With r²SCAN+rVV10, we obtain for CsNaLiSb (#31) a crystal density of 3.40 g cm⁻³, a signed distance to the hull of all other phases (positive above) of 37 meV per atom and a cohesive energy of 2.18 eV/atom.
With r2SCAN, we obtain for ScHfFe$_3$Al (#186) a crystal density of 7.71 g cm⁻³, a signed distance to the hull of all other phases (positive above) of 20 meV per atom, a cohesive energy of 4.96 eV/atom and a density of states at the Fermi level of 0.52 per eV per atom.